Crystal, Space group, Theory, Magnetic moment per atom [μB/atom]
Fe5Al4Si, P4/mmm, rMS-RPBEl, 0.27